Relaxed structures from a DFT study of an adlayer of SiH on Ir(100)

They can include metastable forms and reference structures, such as a clean host or a free molecule. Learned potentials proposed many of the starting structures, and made any amorphous part.

A slab (HIr80Si), relaxed in rev-vdW-DF2 with the first 48 atoms held:
82
Lattice="10.9144 0 0 0 10.9144 0 0 0 25" pbc="T T F"
Ir 0 0 6
Ir 2.729 0 6
Ir 5.457 0 6
Ir 8.186 0 6
Ir 0 2.729 6
Ir 2.729 2.729 6
Ir 5.457 2.729 6
Ir 8.186 2.729 6
Ir 0 5.457 6
Ir 2.729 5.457 6
Ir 5.457 5.457 6
Ir 8.186 5.457 6
Ir 0 8.186 6
Ir 2.729 8.186 6
Ir 5.457 8.186 6
Ir 8.186 8.186 6
Ir 1.364 1.364 7.929
Ir 4.093 1.364 7.929
Ir 6.822 1.364 7.929
Ir 9.55 1.364 7.929
Ir 1.364 4.093 7.929
Ir 4.093 4.093 7.929
Ir 6.822 4.093 7.929
Ir 9.55 4.093 7.929
Ir 1.364 6.822 7.929
Ir 4.093 6.822 7.929
Ir 6.822 6.822 7.929
Ir 9.55 6.822 7.929
Ir 1.364 9.55 7.929
Ir 4.093 9.55 7.929
Ir 6.822 9.55 7.929
Ir 9.55 9.55 7.929
Ir 0 0 9.859
Ir 2.729 0 9.859
Ir 5.457 0 9.859
Ir 8.186 0 9.859
Ir 0 2.729 9.859
Ir 2.729 2.729 9.859
Ir 5.457 2.729 9.859
Ir 8.186 2.729 9.859
Ir 0 5.457 9.859
Ir 2.729 5.457 9.859
Ir 5.457 5.457 9.859
Ir 8.186 5.457 9.859
Ir 0 8.186 9.859
Ir 2.729 8.186 9.859
Ir 5.457 8.186 9.859
Ir 8.186 8.186 9.859
Ir 1.367 1.364 11.82
Ir 4.093 1.365 11.822
Ir 6.819 1.365 11.82
Ir 9.55 1.365 11.812
Ir 1.354 4.083 11.807
Ir 4.092 4.096 11.827
Ir 6.832 4.083 11.807
Ir 9.55 4.096 11.82
Ir 1.367 6.821 11.826
Ir 4.093 6.822 11.813
Ir 6.819 6.821 11.827
Ir 9.551 6.822 11.822
Ir 4.093 9.548 11.828
Ir 9.55 9.548 11.82
Ir 1.355 9.561 11.807
Ir 6.832 9.56 11.807
Ir 2.723 0.005 13.639
Ir 5.462 0.005 13.639
Ir 8.187 0.001 13.638
Ir 10.912 0.002 13.638
Ir 2.723 2.724 13.639
Ir 5.462 2.724 13.639
Ir 8.187 2.727 13.638
Ir 10.912 2.727 13.638
Ir 8.191 5.452 13.639
Ir 10.91 5.452 13.639
Ir 8.19 8.19 13.639
Ir 10.91 8.191 13.639
Ir 2.715 5.444 13.679
Ir 5.47 5.444 13.679
Ir 2.715 8.198 13.679
Ir 5.471 8.199 13.679
Si 4.093 6.823 15.147
H 4.091 6.822 16.643

A slab (H3Ir80Si3), relaxed in rev-vdW-DF2 with the first 48 atoms held:
86
Lattice="10.9144 0 0 0 10.9144 0 0 0 25" pbc="T T F"
Ir 0 0 6
Ir 2.729 0 6
Ir 5.457 0 6
Ir 8.186 0 6
Ir 0 2.729 6
Ir 2.729 2.729 6
Ir 5.457 2.729 6
Ir 8.186 2.729 6
Ir 0 5.457 6
Ir 2.729 5.457 6
Ir 5.457 5.457 6
Ir 8.186 5.457 6
Ir 0 8.186 6
Ir 2.729 8.186 6
Ir 5.457 8.186 6
Ir 8.186 8.186 6
Ir 1.364 1.364 7.929
Ir 4.093 1.364 7.929
Ir 6.822 1.364 7.929
Ir 9.55 1.364 7.929
Ir 1.364 4.093 7.929
Ir 4.093 4.093 7.929
Ir 6.822 4.093 7.929
Ir 9.55 4.093 7.929
Ir 1.364 6.822 7.929
Ir 4.093 6.822 7.929
Ir 6.822 6.822 7.929
Ir 9.55 6.822 7.929
Ir 1.364 9.55 7.929
Ir 4.093 9.55 7.929
Ir 6.822 9.55 7.929
Ir 9.55 9.55 7.929
Ir 0 0 9.859
Ir 2.729 0 9.859
Ir 5.457 0 9.859
Ir 8.186 0 9.859
Ir 0 2.729 9.859
Ir 2.729 2.729 9.859
Ir 5.457 2.729 9.859
Ir 8.186 2.729 9.859
Ir 0 5.457 9.859
Ir 2.729 5.457 9.859
Ir 5.457 5.457 9.859
Ir 8.186 5.457 9.859
Ir 0 8.186 9.859
Ir 2.729 8.186 9.859
Ir 5.457 8.186 9.859
Ir 8.186 8.186 9.859
Ir 1.364 1.345 11.801
Ir 6.822 1.345 11.791
Ir 4.091 1.368 11.828
Ir 9.552 1.368 11.828
Ir 1.364 4.1 11.84
Ir 4.101 4.086 11.804
Ir 6.821 4.093 11.828
Ir 9.542 4.086 11.804
Ir 1.364 6.835 11.793
Ir 4.089 6.817 11.835
Ir 6.821 6.838 11.8
Ir 9.554 6.817 11.835
Ir 1.364 9.548 11.825
Ir 6.822 9.547 11.822
Ir 4.102 9.561 11.804
Ir 9.541 9.561 11.804
Ir -0.001 -0.001 13.639
Ir 2.729 -0.001 13.639
Ir 5.465 8.194 13.639
Ir 8.178 8.194 13.639
Ir 5.461 10.908 13.638
Ir 8.182 10.908 13.638
Ir 0.004 2.709 13.676
Ir 2.724 2.708 13.676
Ir 5.469 2.709 13.675
Ir 8.174 2.709 13.675
Ir 2.736 5.463 13.737
Ir 5.473 5.467 13.675
Ir 8.17 5.467 13.675
Ir 10.907 5.463 13.737
Ir 2.738 8.209 13.674
Ir 10.905 8.209 13.674
Si 4.114 4.072 15.159
Si 9.529 4.072 15.159
Si 1.364 6.861 15.173
H 4.12 4.066 16.655
H 9.521 4.067 16.655
H 1.364 6.871 16.669

A slab (H3Ir80Si3), relaxed in rev-vdW-DF2 with the first 48 atoms held:
86
Lattice="10.9144 0 0 0 10.9144 0 0 0 25" pbc="T T F"
Ir 0 0 6
Ir 2.729 0 6
Ir 5.457 0 6
Ir 8.186 0 6
Ir 0 2.729 6
Ir 2.729 2.729 6
Ir 5.457 2.729 6
Ir 8.186 2.729 6
Ir 0 5.457 6
Ir 2.729 5.457 6
Ir 5.457 5.457 6
Ir 8.186 5.457 6
Ir 0 8.186 6
Ir 2.729 8.186 6
Ir 5.457 8.186 6
Ir 8.186 8.186 6
Ir 1.364 1.364 7.929
Ir 4.093 1.364 7.929
Ir 6.822 1.364 7.929
Ir 9.55 1.364 7.929
Ir 1.364 4.093 7.929
Ir 4.093 4.093 7.929
Ir 6.822 4.093 7.929
Ir 9.55 4.093 7.929
Ir 1.364 6.822 7.929
Ir 4.093 6.822 7.929
Ir 6.822 6.822 7.929
Ir 9.55 6.822 7.929
Ir 1.364 9.55 7.929
Ir 4.093 9.55 7.929
Ir 6.822 9.55 7.929
Ir 9.55 9.55 7.929
Ir 0 0 9.859
Ir 2.729 0 9.859
Ir 5.457 0 9.859
Ir 8.186 0 9.859
Ir 0 2.729 9.859
Ir 2.729 2.729 9.859
Ir 5.457 2.729 9.859
Ir 8.186 2.729 9.859
Ir 0 5.457 9.859
Ir 2.729 5.457 9.859
Ir 5.457 5.457 9.859
Ir 8.186 5.457 9.859
Ir 0 8.186 9.859
Ir 2.729 8.186 9.859
Ir 5.457 8.186 9.859
Ir 8.186 8.186 9.859
Ir 1.344 1.364 11.8
Ir 4.093 1.364 11.829
Ir 6.841 1.364 11.8
Ir 9.55 1.364 11.823
Ir 1.377 4.082 11.819
Ir 4.093 4.095 11.815
Ir 6.809 4.082 11.819
Ir 9.55 4.096 11.826
Ir 1.344 6.822 11.806
Ir 4.093 6.822 11.835
Ir 6.842 6.822 11.806
Ir 9.55 6.822 11.815
Ir 4.093 9.548 11.815
Ir 9.55 9.547 11.826
Ir 1.377 9.561 11.819
Ir 6.809 9.561 11.819
Ir 8.188 0.009 13.641
Ir 10.912 0.009 13.641
Ir 8.188 2.719 13.641
Ir 10.912 2.719 13.641
Ir 2.713 0.009 13.678
Ir 5.473 0.009 13.679
Ir 2.713 2.72 13.679
Ir 5.472 2.72 13.679
Ir 0.009 5.448 13.679
Ir 8.177 5.448 13.679
Ir 2.717 5.461 13.678
Ir 5.469 5.461 13.678
Ir 0.009 8.195 13.679
Ir 2.717 8.182 13.678
Ir 5.469 8.182 13.678
Ir 8.177 8.195 13.679
Si 4.093 4.088 15.15
Si 9.55 6.822 15.154
Si 4.093 9.555 15.15
H 4.093 4.094 16.646
H 9.55 6.822 16.649
H 4.093 9.55 16.646

A slab (H3Ir80Si3), relaxed in rev-vdW-DF2 with the first 48 atoms held:
86
Lattice="10.9144 0 0 0 10.9144 0 0 0 25" pbc="T T F"
Ir 0 0 6
Ir 2.729 0 6
Ir 5.457 0 6
Ir 8.186 0 6
Ir 0 2.729 6
Ir 2.729 2.729 6
Ir 5.457 2.729 6
Ir 8.186 2.729 6
Ir 0 5.457 6
Ir 2.729 5.457 6
Ir 5.457 5.457 6
Ir 8.186 5.457 6
Ir 0 8.186 6
Ir 2.729 8.186 6
Ir 5.457 8.186 6
Ir 8.186 8.186 6
Ir 1.364 1.364 7.929
Ir 4.093 1.364 7.929
Ir 6.822 1.364 7.929
Ir 9.55 1.364 7.929
Ir 1.364 4.093 7.929
Ir 4.093 4.093 7.929
Ir 6.822 4.093 7.929
Ir 9.55 4.093 7.929
Ir 1.364 6.822 7.929
Ir 4.093 6.822 7.929
Ir 6.822 6.822 7.929
Ir 9.55 6.822 7.929
Ir 1.364 9.55 7.929
Ir 4.093 9.55 7.929
Ir 6.822 9.55 7.929
Ir 9.55 9.55 7.929
Ir 0 0 9.859
Ir 2.729 0 9.859
Ir 5.457 0 9.859
Ir 8.186 0 9.859
Ir 0 2.729 9.859
Ir 2.729 2.729 9.859
Ir 5.457 2.729 9.859
Ir 8.186 2.729 9.859
Ir 0 5.457 9.859
Ir 2.729 5.457 9.859
Ir 5.457 5.457 9.859
Ir 8.186 5.457 9.859
Ir 0 8.186 9.859
Ir 2.729 8.186 9.859
Ir 5.457 8.186 9.859
Ir 8.186 8.186 9.859
Ir 1.365 1.365 11.827
Ir 4.093 1.364 11.797
Ir 6.82 1.363 11.827
Ir 9.55 1.364 11.792
Ir 1.357 4.085 11.799
Ir 4.089 4.097 11.835
Ir 6.83 4.085 11.812
Ir 9.551 4.094 11.827
Ir 1.368 6.817 11.835
Ir 4.093 6.822 11.793
Ir 6.818 6.826 11.835
Ir 9.55 6.821 11.798
Ir 4.097 9.546 11.835
Ir 9.549 9.549 11.827
Ir 1.356 9.559 11.811
Ir 6.829 9.557 11.799
Ir 2.725 0.001 13.64
Ir 5.461 2.727 13.639
Ir 8.183 2.732 13.638
Ir 8.187 5.453 13.64
Ir 10.913 8.19 13.639
Ir 0.003 10.911 13.638
Ir 5.451 0.02 13.676
Ir 8.202 0.017 13.676
Ir 2.735 2.708 13.676
Ir 10.898 2.712 13.676
Ir 5.471 5.444 13.675
Ir 2.725 5.454 13.74
Ir 10.894 5.463 13.676
Ir 2.715 8.199 13.675
Ir 5.46 8.189 13.74
Ir 8.206 8.18 13.676
Si 1.343 4.069 15.162
Si 4.092 6.822 15.176
Si 6.845 9.573 15.162
H 1.338 4.064 16.658
H 4.092 6.822 16.672
H 6.85 9.577 16.658

A slab (H3Ir80Si3), relaxed in rev-vdW-DF2 with the first 48 atoms held:
86
Lattice="10.9144 0 0 0 10.9144 0 0 0 25" pbc="T T F"
Ir 0 0 6
Ir 2.729 0 6
Ir 5.457 0 6
Ir 8.186 0 6
Ir 0 2.729 6
Ir 2.729 2.729 6
Ir 5.457 2.729 6
Ir 8.186 2.729 6
Ir 0 5.457 6
Ir 2.729 5.457 6
Ir 5.457 5.457 6
Ir 8.186 5.457 6
Ir 0 8.186 6
Ir 2.729 8.186 6
Ir 5.457 8.186 6
Ir 8.186 8.186 6
Ir 1.364 1.364 7.929
Ir 4.093 1.364 7.929
Ir 6.822 1.364 7.929
Ir 9.55 1.364 7.929
Ir 1.364 4.093 7.929
Ir 4.093 4.093 7.929
Ir 6.822 4.093 7.929
Ir 9.55 4.093 7.929
Ir 1.364 6.822 7.929
Ir 4.093 6.822 7.929
Ir 6.822 6.822 7.929
Ir 9.55 6.822 7.929
Ir 1.364 9.55 7.929
Ir 4.093 9.55 7.929
Ir 6.822 9.55 7.929
Ir 9.55 9.55 7.929
Ir 0 0 9.859
Ir 2.729 0 9.859
Ir 5.457 0 9.859
Ir 8.186 0 9.859
Ir 0 2.729 9.859
Ir 2.729 2.729 9.859
Ir 5.457 2.729 9.859
Ir 8.186 2.729 9.859
Ir 0 5.457 9.859
Ir 2.729 5.457 9.859
Ir 5.457 5.457 9.859
Ir 8.186 5.457 9.859
Ir 0 8.186 9.859
Ir 2.729 8.186 9.859
Ir 5.457 8.186 9.859
Ir 8.186 8.186 9.859
Ir 1.357 1.355 11.804
Ir 4.079 1.379 11.824
Ir 6.832 1.353 11.818
Ir 9.563 1.376 11.815
Ir 1.368 4.089 11.832
Ir 4.102 4.1 11.804
Ir 6.819 4.092 11.829
Ir 9.538 4.102 11.812
Ir 1.355 6.834 11.812
Ir 4.081 6.809 11.815
Ir 6.833 6.834 11.811
Ir 9.562 6.809 11.811
Ir 4.104 9.539 11.818
Ir 9.537 9.539 11.811
Ir 1.365 9.553 11.829
Ir 6.819 9.553 11.815
Ir 8.191 2.734 13.639
Ir 8.196 5.457 13.639
Ir 10.909 5.463 13.641
Ir 0 8.176 13.639
Ir 2.723 8.181 13.639
Ir 5.45 0.007 13.678
Ir 8.195 0.009 13.677
Ir 2.729 2.728 13.743
Ir 5.473 2.727 13.676
Ir 10.895 2.736 13.676
Ir 2.721 5.477 13.676
Ir 5.469 5.47 13.676
Ir 5.448 8.177 13.677
Ir 8.199 8.172 13.679
Ir 2.73 10.899 13.676
Ir 10.902 10.902 13.676
Si 1.342 1.348 15.164
Si 4.11 4.115 15.164
Si 6.825 9.547 15.152
H 6.82 9.551 16.648
H 1.331 1.332 16.66
H 4.125 4.126 16.66

A slab (H6Ir80Si6), relaxed in rev-vdW-DF2 with the first 48 atoms held:
92
Lattice="10.9144 0 0 0 10.9144 0 0 0 25" pbc="T T F"
Ir 0 0 6
Ir 2.729 0 6
Ir 5.457 0 6
Ir 8.186 0 6
Ir 0 2.729 6
Ir 2.729 2.729 6
Ir 5.457 2.729 6
Ir 8.186 2.729 6
Ir 0 5.457 6
Ir 2.729 5.457 6
Ir 5.457 5.457 6
Ir 8.186 5.457 6
Ir 0 8.186 6
Ir 2.729 8.186 6
Ir 5.457 8.186 6
Ir 8.186 8.186 6
Ir 1.364 1.364 7.929
Ir 4.093 1.364 7.929
Ir 6.822 1.364 7.929
Ir 9.55 1.364 7.929
Ir 1.364 4.093 7.929
Ir 4.093 4.093 7.929
Ir 6.822 4.093 7.929
Ir 9.55 4.093 7.929
Ir 1.364 6.822 7.929
Ir 4.093 6.822 7.929
Ir 6.822 6.822 7.929
Ir 9.55 6.822 7.929
Ir 1.364 9.55 7.929
Ir 4.093 9.55 7.929
Ir 6.822 9.55 7.929
Ir 9.55 9.55 7.929
Ir 0 0 9.859
Ir 2.729 0 9.859
Ir 5.457 0 9.859
Ir 8.186 0 9.859
Ir 0 2.729 9.859
Ir 2.729 2.729 9.859
Ir 5.457 2.729 9.859
Ir 8.186 2.729 9.859
Ir 0 5.457 9.859
Ir 2.729 5.457 9.859
Ir 5.457 5.457 9.859
Ir 8.186 5.457 9.859
Ir 0 8.186 9.859
Ir 2.729 8.186 9.859
Ir 5.457 8.186 9.859
Ir 8.186 8.186 9.859
Ir 1.365 1.365 11.829
Ir 4.085 1.357 11.782
Ir 6.817 1.364 11.833
Ir 9.558 1.356 11.785
Ir 1.357 4.085 11.782
Ir 4.091 4.091 11.842
Ir 6.828 4.087 11.784
Ir 9.551 4.098 11.833
Ir 1.364 6.817 11.833
Ir 4.087 6.828 11.784
Ir 6.824 6.824 11.842
Ir 9.558 6.829 11.782
Ir 9.549 9.549 11.829
Ir 1.356 9.558 11.785
Ir 4.098 9.551 11.833
Ir 6.829 9.558 11.782
Ir 0 0 13.636
Ir 5.457 0 13.724
Ir 8.206 0.016 13.668
Ir 2.716 2.716 13.725
Ir 5.46 2.724 13.724
Ir 8.2 2.715 13.667
Ir 10.898 2.708 13.668
Ir 0 5.457 13.724
Ir 2.724 5.46 13.724
Ir 5.457 5.457 13.725
Ir 8.19 5.454 13.724
Ir 0.016 8.206 13.668
Ir 2.715 8.2 13.667
Ir 5.454 8.19 13.724
Ir 8.198 8.198 13.725
Ir 2.708 10.898 13.668
Si 4.073 1.344 15.176
Si 1.344 4.073 15.176
Si 6.839 4.075 15.173
Si 4.075 6.839 15.173
Si 9.57 6.841 15.176
Si 6.841 9.57 15.176
H 4.071 1.341 16.674
H 1.341 4.07 16.674
H 6.844 4.07 16.671
H 4.069 6.845 16.671
H 9.573 6.843 16.674
H 6.844 9.573 16.674

A slab (H6Ir80Si6), relaxed in rev-vdW-DF2 with the first 48 atoms held:
92
Lattice="10.9144 0 0 0 10.9144 0 0 0 25" pbc="T T F"
Ir 0 0 6
Ir 2.729 0 6
Ir 5.457 0 6
Ir 8.186 0 6
Ir 0 2.729 6
Ir 2.729 2.729 6
Ir 5.457 2.729 6
Ir 8.186 2.729 6
Ir 0 5.457 6
Ir 2.729 5.457 6
Ir 5.457 5.457 6
Ir 8.186 5.457 6
Ir 0 8.186 6
Ir 2.729 8.186 6
Ir 5.457 8.186 6
Ir 8.186 8.186 6
Ir 1.364 1.364 7.929
Ir 4.093 1.364 7.929
Ir 6.822 1.364 7.929
Ir 9.55 1.364 7.929
Ir 1.364 4.093 7.929
Ir 4.093 4.093 7.929
Ir 6.822 4.093 7.929
Ir 9.55 4.093 7.929
Ir 1.364 6.822 7.929
Ir 4.093 6.822 7.929
Ir 6.822 6.822 7.929
Ir 9.55 6.822 7.929
Ir 1.364 9.55 7.929
Ir 4.093 9.55 7.929
Ir 6.822 9.55 7.929
Ir 9.55 9.55 7.929
Ir 0 0 9.859
Ir 2.729 0 9.859
Ir 5.457 0 9.859
Ir 8.186 0 9.859
Ir 0 2.729 9.859
Ir 2.729 2.729 9.859
Ir 5.457 2.729 9.859
Ir 8.186 2.729 9.859
Ir 0 5.457 9.859
Ir 2.729 5.457 9.859
Ir 5.457 5.457 9.859
Ir 8.186 5.457 9.859
Ir 0 8.186 9.859
Ir 2.729 8.186 9.859
Ir 5.457 8.186 9.859
Ir 8.186 8.186 9.859
Ir 1.363 1.364 11.836
Ir 4.093 1.364 11.774
Ir 6.824 1.364 11.836
Ir 9.55 1.364 11.776
Ir 1.378 4.093 11.791
Ir 4.093 4.093 11.826
Ir 6.807 4.093 11.791
Ir 9.55 4.093 11.843
Ir 1.362 6.822 11.836
Ir 4.093 6.822 11.775
Ir 6.824 6.821 11.836
Ir 9.55 6.822 11.776
Ir 1.378 9.55 11.791
Ir 4.093 9.55 11.826
Ir 6.807 9.55 11.791
Ir 9.55 9.55 11.843
Ir 0.009 0.001 13.726
Ir 2.747 0.009 13.669
Ir 5.439 0.009 13.669
Ir 8.177 0 13.726
Ir 0.008 2.728 13.726
Ir 2.747 2.72 13.669
Ir 5.439 2.72 13.669
Ir 8.177 2.728 13.726
Ir 0.009 5.458 13.725
Ir 2.747 5.466 13.669
Ir 5.439 5.466 13.669
Ir 8.177 5.457 13.725
Ir 0.009 8.185 13.725
Ir 2.747 8.177 13.669
Ir 5.439 8.177 13.669
Ir 8.177 8.185 13.725
Si 9.55 1.364 15.186
Si 1.404 4.092 15.164
Si 6.782 4.093 15.164
Si 9.55 6.822 15.185
Si 1.405 9.551 15.164
Si 6.782 9.55 15.164
H 9.55 1.364 16.684
H 1.412 4.093 16.662
H 6.773 4.093 16.662
H 9.55 6.822 16.683
H 1.412 9.552 16.662
H 6.773 9.551 16.662

A slab (H6Ir80Si6), relaxed in rev-vdW-DF2 with the first 48 atoms held:
92
Lattice="10.9144 0 0 0 10.9144 0 0 0 25" pbc="T T F"
Ir 0 0 6
Ir 2.729 0 6
Ir 5.457 0 6
Ir 8.186 0 6
Ir 0 2.729 6
Ir 2.729 2.729 6
Ir 5.457 2.729 6
Ir 8.186 2.729 6
Ir 0 5.457 6
Ir 2.729 5.457 6
Ir 5.457 5.457 6
Ir 8.186 5.457 6
Ir 0 8.186 6
Ir 2.729 8.186 6
Ir 5.457 8.186 6
Ir 8.186 8.186 6
Ir 1.364 1.364 7.929
Ir 4.093 1.364 7.929
Ir 6.822 1.364 7.929
Ir 9.55 1.364 7.929
Ir 1.364 4.093 7.929
Ir 4.093 4.093 7.929
Ir 6.822 4.093 7.929
Ir 9.55 4.093 7.929
Ir 1.364 6.822 7.929
Ir 4.093 6.822 7.929
Ir 6.822 6.822 7.929
Ir 9.55 6.822 7.929
Ir 1.364 9.55 7.929
Ir 4.093 9.55 7.929
Ir 6.822 9.55 7.929
Ir 9.55 9.55 7.929
Ir 0 0 9.859
Ir 2.729 0 9.859
Ir 5.457 0 9.859
Ir 8.186 0 9.859
Ir 0 2.729 9.859
Ir 2.729 2.729 9.859
Ir 5.457 2.729 9.859
Ir 8.186 2.729 9.859
Ir 0 5.457 9.859
Ir 2.729 5.457 9.859
Ir 5.457 5.457 9.859
Ir 8.186 5.457 9.859
Ir 0 8.186 9.859
Ir 2.729 8.186 9.859
Ir 5.457 8.186 9.859
Ir 8.186 8.186 9.859
Ir 1.359 1.364 11.835
Ir 4.093 1.365 11.778
Ir 6.826 1.365 11.836
Ir 9.55 1.364 11.774
Ir 1.364 4.093 11.791
Ir 4.093 4.098 11.835
Ir 6.822 4.093 11.79
Ir 9.55 4.088 11.836
Ir 1.369 6.822 11.835
Ir 4.093 6.821 11.774
Ir 6.817 6.822 11.835
Ir 9.55 6.822 11.778
Ir 4.093 9.545 11.835
Ir 1.364 9.55 11.791
Ir 6.822 9.55 11.79
Ir 9.55 9.555 11.835
Ir 2.742 0.013 13.671
Ir 5.444 0.013 13.67
Ir 0.004 2.732 13.726
Ir 2.742 2.716 13.67
Ir 5.444 2.716 13.67
Ir 8.182 2.732 13.726
Ir 2.725 5.454 13.726
Ir 5.461 5.454 13.726
Ir 8.199 5.471 13.67
Ir 10.901 5.471 13.671
Ir 2.725 8.189 13.725
Ir 5.46 8.19 13.726
Ir 8.199 8.172 13.671
Ir 10.901 8.172 13.67
Ir 0.003 10.911 13.726
Ir 8.182 10.911 13.726
Si 9.549 1.365 15.189
Si 1.363 4.094 15.166
Si 6.822 4.093 15.167
Si 4.094 6.821 15.189
Si 6.823 9.549 15.166
Si 1.364 9.55 15.166
H 9.55 1.365 16.687
H 1.363 4.094 16.664
H 6.822 4.093 16.664
H 4.093 6.821 16.686
H 6.822 9.549 16.664
H 1.364 9.55 16.664

A slab (H6Ir80Si6), relaxed in rev-vdW-DF2 with the first 48 atoms held:
92
Lattice="10.9144 0 0 0 10.9144 0 0 0 25" pbc="T T F"
Ir 0 0 6
Ir 2.729 0 6
Ir 5.457 0 6
Ir 8.186 0 6
Ir 0 2.729 6
Ir 2.729 2.729 6
Ir 5.457 2.729 6
Ir 8.186 2.729 6
Ir 0 5.457 6
Ir 2.729 5.457 6
Ir 5.457 5.457 6
Ir 8.186 5.457 6
Ir 0 8.186 6
Ir 2.729 8.186 6
Ir 5.457 8.186 6
Ir 8.186 8.186 6
Ir 1.364 1.364 7.929
Ir 4.093 1.364 7.929
Ir 6.822 1.364 7.929
Ir 9.55 1.364 7.929
Ir 1.364 4.093 7.929
Ir 4.093 4.093 7.929
Ir 6.822 4.093 7.929
Ir 9.55 4.093 7.929
Ir 1.364 6.822 7.929
Ir 4.093 6.822 7.929
Ir 6.822 6.822 7.929
Ir 9.55 6.822 7.929
Ir 1.364 9.55 7.929
Ir 4.093 9.55 7.929
Ir 6.822 9.55 7.929
Ir 9.55 9.55 7.929
Ir 0 0 9.859
Ir 2.729 0 9.859
Ir 5.457 0 9.859
Ir 8.186 0 9.859
Ir 0 2.729 9.859
Ir 2.729 2.729 9.859
Ir 5.457 2.729 9.859
Ir 8.186 2.729 9.859
Ir 0 5.457 9.859
Ir 2.729 5.457 9.859
Ir 5.457 5.457 9.859
Ir 8.186 5.457 9.859
Ir 0 8.186 9.859
Ir 2.729 8.186 9.859
Ir 5.457 8.186 9.859
Ir 8.186 8.186 9.859
Ir 1.378 1.361 11.793
Ir 4.093 1.365 11.821
Ir 6.808 1.361 11.792
Ir 9.55 1.368 11.827
Ir 1.359 4.1 11.827
Ir 4.093 4.074 11.803
Ir 6.827 4.1 11.827
Ir 9.55 4.077 11.795
Ir 1.369 6.83 11.78
Ir 4.093 6.817 11.831
Ir 6.816 6.83 11.78
Ir 9.55 6.824 11.84
Ir 1.349 9.537 11.813
Ir 6.837 9.537 11.813
Ir 4.093 9.566 11.798
Ir 9.55 9.567 11.789
Ir 0.009 0.014 13.664
Ir 8.177 0.014 13.664
Ir 0.008 2.716 13.671
Ir 2.711 2.714 13.747
Ir 5.476 2.715 13.747
Ir 8.178 2.716 13.671
Ir 0.003 5.453 13.725
Ir 2.721 5.468 13.718
Ir 5.465 5.468 13.718
Ir 8.183 5.453 13.725
Ir 0.007 8.201 13.726
Ir 2.738 8.199 13.663
Ir 5.448 8.199 13.663
Ir 8.179 8.201 13.726
Ir 2.713 10.891 13.665
Ir 5.473 10.891 13.665
Si 4.093 1.24 15.171
Si 9.55 4.064 15.165
Si 4.093 4.164 15.181
Si 1.373 6.844 15.177
Si 6.813 6.844 15.177
Si 9.55 9.59 15.166
H 4.093 1.277 16.666
H 4.092 4.136 16.678
H 9.55 4.052 16.662
H 1.391 6.845 16.674
H 6.795 6.846 16.674
H 9.55 9.601 16.664

A slab (H9Ir80Si9), relaxed in rev-vdW-DF2 with the first 48 atoms held:
98
Lattice="10.9144 0 0 0 10.9144 0 0 0 25" pbc="T T F"
Ir 0 0 6
Ir 2.729 0 6
Ir 5.457 0 6
Ir 8.186 0 6
Ir 0 2.729 6
Ir 2.729 2.729 6
Ir 5.457 2.729 6
Ir 8.186 2.729 6
Ir 0 5.457 6
Ir 2.729 5.457 6
Ir 5.457 5.457 6
Ir 8.186 5.457 6
Ir 0 8.186 6
Ir 2.729 8.186 6
Ir 5.457 8.186 6
Ir 8.186 8.186 6
Ir 1.364 1.364 7.929
Ir 4.093 1.364 7.929
Ir 6.822 1.364 7.929
Ir 9.55 1.364 7.929
Ir 1.364 4.093 7.929
Ir 4.093 4.093 7.929
Ir 6.822 4.093 7.929
Ir 9.55 4.093 7.929
Ir 1.364 6.822 7.929
Ir 4.093 6.822 7.929
Ir 6.822 6.822 7.929
Ir 9.55 6.822 7.929
Ir 1.364 9.55 7.929
Ir 4.093 9.55 7.929
Ir 6.822 9.55 7.929
Ir 9.55 9.55 7.929
Ir 0 0 9.859
Ir 2.729 0 9.859
Ir 5.457 0 9.859
Ir 8.186 0 9.859
Ir 0 2.729 9.859
Ir 2.729 2.729 9.859
Ir 5.457 2.729 9.859
Ir 8.186 2.729 9.859
Ir 0 5.457 9.859
Ir 2.729 5.457 9.859
Ir 5.457 5.457 9.859
Ir 8.186 5.457 9.859
Ir 0 8.186 9.859
Ir 2.729 8.186 9.859
Ir 5.457 8.186 9.859
Ir 8.186 8.186 9.859
Ir 1.364 1.365 11.819
Ir 4.093 1.364 11.757
Ir 6.822 1.365 11.819
Ir 9.55 1.372 11.78
Ir 1.357 4.093 11.78
Ir 4.093 4.093 11.824
Ir 6.829 4.093 11.78
Ir 9.55 4.093 11.835
Ir 1.364 6.821 11.819
Ir 4.093 6.822 11.757
Ir 6.822 6.821 11.819
Ir 9.55 6.814 11.78
Ir 1.365 9.55 11.757
Ir 4.093 9.55 11.825
Ir 6.821 9.55 11.757
Ir 9.55 9.55 11.824
Ir 2.74 2.716 13.698
Ir 5.446 2.716 13.698
Ir 2.74 5.47 13.698
Ir 5.446 5.47 13.698
Ir 0.013 8.198 13.698
Ir 2.73 8.187 13.703
Ir 5.456 8.187 13.703
Ir 8.173 8.198 13.698
Ir 0.013 10.903 13.698
Ir 2.73 10.913 13.703
Ir 5.456 10.913 13.703
Ir 8.173 10.903 13.698
Ir 0.025 2.703 13.841
Ir 8.16 2.703 13.841
Ir 0.025 5.483 13.841
Ir 8.16 5.483 13.841
Si 9.55 1.208 15.205
Si 4.093 1.347 15.169
Si 1.521 4.093 15.205
Si 6.665 4.093 15.205
Si 9.55 4.093 15.217
Si 4.093 6.839 15.169
Si 9.55 6.978 15.205
Si 1.382 9.55 15.169
Si 6.804 9.55 15.169
H 9.55 1.205 16.704
H 4.093 1.36 16.669
H 1.524 4.093 16.704
H 6.663 4.093 16.704
H 9.55 4.093 16.709
H 4.093 6.825 16.669
H 9.55 6.981 16.704
H 1.368 9.55 16.669
H 6.817 9.55 16.669
